Simulation summary

bare tetragonal SrTiO3(001), SrO-ended, ordered monolayer of the carboxylic acid C7H6O2 (R-COOH → RCOO* + H*, R = phenyl, H* on a surface anion), 3-molecule cell, 4.95 molecules/nm² by rev-vdW-DF2 (remark: not checked against measurements) -> reaction energy per molecule (from the uncoated surface and the gas, negative if favourable) -2.24 eV, reaction energy per area (from the uncoated surface and the gas, negative if favourable) -11.1 eV/nm²
bare Ag(111), ordered monolayer of the amine C10H6F17N (R-NH2 → RNH2*, R = 1H,1H,2H,2H-perfluorodecyl), 2.78 molecules per nm², 1 per cell by rev-vdW-DF2 (remark: not checked against measurements) -> reaction energy per molecule (from the uncoated surface and the gas, negative if favourable) -1.21 eV, reaction energy per area (from the uncoated surface and the gas, negative if favourable) -3.4 eV/nm², work function of the uncoated surface 4.77 eV
bare monoclinic ZrO2(-111), ordered monolayer of the carboxylic acid C12H25NO2 (R-COOH → RCOO* + H*, R = 11-aminoundecyl, H* on a surface anion), 4.51 molecules per nm², 2 per cell by rev-vdW-DF2 (remark: not checked against measurements) -> reaction energy per molecule (from the uncoated surface and the gas, negative if favourable) -2.87 eV, reaction energy per area (from the uncoated surface and the gas, negative if favourable) -12.9 eV/nm²
pristine GaN(10-10), ordered monolayer of the carboxylic acid C12H25NO2 (R-COOH → RCOO* + H*, R = 11-aminoundecyl, H* on a surface anion), 2-molecule cell, 4.06 molecules/nm² by rev-vdW-DF2 (remark: not checked against measurements) -> reaction energy per molecule (from the uncoated surface and the gas, negative if favourable) -3.98 eV, reaction energy per area (from the uncoated surface and the gas, negative if favourable) -16.1 eV/nm²